Simulation summary

Compound  Symmetry  System  Functional  Remark  Surface energy σ [J m-2]  lab value
(11-20) CuInSTe surface  R3m  film thickness 4.2 Å  rSCAN  doubtful: it includes the strain energy of another functional's geometry  0.2  -
(010) ordered Mg0.25Zn0.75O surface  Amm2  film thickness 11.9 Å  PBE  -  2.5  -
(0001) trisilver arsenide surface  P63/mmc  film thickness 9.6 Å  PET-OMat-S (machine-learned potential)  -  0.5  -
(110) ordered Sc0.5In0.5N surface  P4/mmm  film thickness 11.4 Å  PBE  doubtful: it includes the strain energy of another functional's geometry  0.8  -
(11-20) CdHg2SeTe2 surface  P3m1  film thickness 6.9 Å  MACE-MPA-0 (machine-learned potential)  -  0.1  -
(010) ditantalum pentoxide surface  Cmmm  film thickness 19.5 Å  SevenNet-l3i5 (machine-learned potential)  -  0.7  -
BaH2  Pnma  (100) surface, 13.3 Å film  PBEsol  -  0.4  -
(100) K3AuGe4 surface  Pmmn  film thickness 16.4 Å  PBEsol  -  0.3  -
(110) ZrTi2N3 surface  I4/mmm  film thickness 4.4 Å  PBEsol  -  1.5  -
(001) titanium(II) selenide surface  Pnma  film thickness 6.3 Å  PET-MAD-S 1.6 (machine-learned potential)  -  0.7  -
(010) CoCuGeSi surface  Pmn21  film thickness 16.9 Å  PBE  -  1.4  -
(110) ZB indium monophosphide surface  -  film thickness 12.6 Å  SevenNet-0+D3(BJ) (machine-learned potential)  -  0.7  surface energy = 0.86 J/m² (single crystal, (110) face, indentation bend fracture)
AgCuS2  P21/c  (010) surface, 7.0 Å film  PET-OMat-S (machine-learned potential)  -  0.4  -
Mo2CoS4  C2/m  (100) surface, 11.0 Å film  PBEsol  -  2.6  -
(11-20) silver tantalate surface  R-3c  film thickness 11.0 Å  MACE-MPA-0 (machine-learned potential)  -  0.6  -
(110) CuAu-type NaBi surface  -  film thickness 7.2 Å  PBEsol  -  0.5  -
(11-20) MnFe3 surface  P-6m2  film thickness 4.9 Å  MEAM (force field)  -  2.2  -
(100) In2GaAs3 surface  I-4m2  film thickness 8.4 Å  vdW-DF  doubtful: it includes the strain energy of another functional's geometry  0.5  -
(100) orthorhombic Ag3Sn surface  -  film thickness 7.2 Å  r2SCAN  doubtful: it includes the strain energy of another functional's geometry  0.7  -
(111) red copper oxide surface  Pn-3m  film thickness 4.8 Å  MACE-MPA-0 (machine-learned potential)  -  0.8  -
(110) CuAu-type NiPt surface  -  film thickness 9.6 Å  PBE  -  2.0  -
wurtzite MgSe  P63mc  (10-10) surface, 18.3 Å film  RPBE+D3  doubtful: it includes the strain energy of another functional's geometry  0.6  -
(100) CoCu surface  C2/m  film thickness 16.2 Å  r2SCAN  doubtful: it includes the strain energy of another functional's geometry  1.8  -
(110) fluorite-type lutetium dihydride surface  Fm-3m  film thickness 8.8 Å  LDA  doubtful: it includes the strain energy of another functional's geometry  1.5  -
(010) ordered PbS0.5Te0.5 surface  C2/m  film thickness 4.4 Å  PBE  doubtful: it includes the strain energy of another functional's geometry  0.1  -
(001) rutile hafnium(IV) oxide surface  -  film thickness 4.8 Å  CHGNet 0.3.0 (machine-learned potential)  -  1.9  -
(001) ZnSn2O5 surface  Cmcm  film thickness 10.3 Å  PBE  doubtful: it includes the strain energy of another functional's geometry  1.5  -
(010) calcium magnesium silicide surface  Pnma  film thickness 11.0 Å  PBE  doubtful: it includes the strain energy of another functional's geometry  1.1  -
(110) half-Heusler YAuPb surface  -  film thickness 7.1 Å  r2SCAN  doubtful: it includes the strain energy of another functional's geometry  1.1  -
(100) Ni2AlSb surface  Pmn21  film thickness 7.7 Å  PBE  -  1.2  -
(100) zirconium(IV) oxide surface  Pca21  film thickness 5.3 Å  r2SCAN  -  1.3  ZrO2 (monoclinic, P21/c): mean surface energy = 3.4 J/m² (surface enthalpy, anhydrous surface, averaged over facets, calorimetry on nanoparticles)
ZnSnAsSb  R3m  (11-20) surface, 8.5 Å film  rev-vdW-DF2  doubtful: it includes the strain energy of another functional's geometry  0.6  -